UOI4 [I4/m] by DFT (r2SCAN) -> n-type Nv*K* at 600 K and a carrier density of 10²⁰ cm⁻³ 0.2, Nv*K* for holes (p = 10²⁰ cm⁻³, T = 600 K) 0.8, thermoelectric power factor (PF) along the most favorable axis divided by that of an untextured polycrystal, for holes 2.73